Computed values

formula, system, method, remark, result
gaseous Zr(allyl)Cl3⁺, "doublet, cation of: (allyl)trichlorozirconium", ωB97X-D3(BJ), -, distance from the Zr centre to the nearest ligand C atom 2.556 Å; longest Zr(center)–C(ligand) distance 2.694 Å; center–ligand internuclear distance R(Zr–Cl) 2.281 Å; Cl-Zr-Cl bond angle (min.) 110 °; θ_max(Cl–Zr–Cl) 113 °; smallest Cl-Zr-allyl angle 103 degrees
gaseous ZrCpI3, -, PBE0-D3(BJ), -, "shortest centre–ligand Zr–C bond length 2.477 Å; max. Zr-C bond length (central atom to ligand) 2.486 Å; d(Zr-I), centre to ligand 2.724 Å; q(Zr) of the central atom, IAO 0.97 e; QTAIM atomic charge q(Zr) at the central atom 2.01 e"
gaseous Zr(MeCp)(OH)3, -, PBE0-D3(BJ), -, "shortest centre–ligand Zr–C bond length 2.521 Å; max. Zr-C bond length (central atom to ligand) 2.562 Å; d(Zr-O), centre to ligand 1.946 Å; q(Zr) of the central atom, IAO 1.58 e; QTAIM atomic charge q(Zr) at the central atom 2.53 e"
single Zr adatom on suspended graphene containing a divacancy with its 4 edge atoms alternately replaced by N and O, at the preferred binding site, r2SCAN+rVV10, -, distance of closest approach between Zr and C atoms 2.14 Å
gaseous ZrCp(NEt2)3, -, PBE0-D3(BJ), -, "shortest centre–ligand Zr–C bond length 2.516 Å; max. Zr-C bond length (central atom to ligand) 2.585 Å; shortest centre–ligand Zr–N bond length 2.055 Å; max. Zr-N bond length (central atom to ligand) 2.086 Å; q(Zr) of the central atom, IAO 1.35 e; QTAIM atomic charge q(Zr) at the central atom 2.32 e"
gaseous ZrCpBr2⁺, "singlet, cation of: dibromo(cyclopentadienyl)zirconium", ωB97X-D3(BJ), -, distance from the Zr centre to the nearest ligand C atom 2.421 Å; longest Zr(center)–C(ligand) distance 2.452 Å; center–ligand internuclear distance R(Zr–Br) 2.435 Å; Br–Zr–Br angle 116 °; Br–Zr–Cp(centroid) angle 119 °
gaseous Zr(MeCp)2Me(OMe)⁻, "doublet, anion of: methoxo(methyl)bis(methylcyclopentadienyl)zirconium", ωB97X-D3(BJ), the ion is at best metastable, distance from the Zr centre to the nearest ligand C atom 2.356 Å; longest Zr(center)–C(ligand) distance 2.608 Å; distance between Zr and O 2.101 Å; smallest C-Zr-MeCp angle 104 degrees; largest C-Zr-MeCp angle 107 degrees; C–Zr–O interatomic angle 87 °